Computed values

crystal, space group, case, method, remark, result
Sr2MgNSb, P4/mmm, -, HSE06 hybrid DFT, doubtful: it includes the strain energy of another functional's geometry, energy of mixing from Sr3NSb and Mg3NSb in the Pm-3m structure 34.37 meV/atom
Mg₂SrTeO₆, R-3, at 7.5 GPa, DD-RSH-CAM, -, theoretical band gap 7.45 eV